First-principles data

LDA+U run on YGaCu2O4 (Imm2) (remark: doubtful: it includes the strain energy of another functional's geometry) finished: energy of mixing from YCuO2 and GaCuO2 in the P63/mmc structure = 94.97 meV/atom
DFT (r2SCAN) run on YGa₃Cu₄O₈ (C2/m) finished: energy of mixing from YCuO2 and GaCuO2 in the P63/mmc structure = 89.28 meV/atom